aqueous [Ti(C6H5O)(OH)(H2O)4]²⁺, octahedral, singlet, ligand bound by 1 phenolic O; ligand, in any protonation state: phenolate by ωB97M-V/SMD//B3LYP-D4 with no outer waters => intrinsic atomic orbital charge on Ti 1.53 e, intrinsic atomic orbital charge on the phenolate ligand -0.20 e, mean intrinsic atomic orbital charge per water ligand 0.23 e, intrinsic atomic orbital charge on the hydroxide ligand -0.24 e, intrinsic atomic orbital charge on the most positive H 0.457 e